DFT results

pristine Cu(111), surface Cu atom (bonded to 9 Cu, and to P of the adsorbate; 0.1 Å above the adsorbate-free surface's top heavy atom) beside reacted PCl3 (split into P (on Cu) and 3 × Cl (on Cu)), surface coverage 1.14 nm⁻²
functional: PBEsol ΔSCF on r2SCAN+rVV10 geometries
remark: its lab check passed, but had no case like this; other products may be lower
copper 2p3/2 electron binding energy below the Fermi level after calibration against a single experimental peak: 932.71 eV
ΔBE(Cu 2p3/2) vs. the substrate peak: -0.10 eV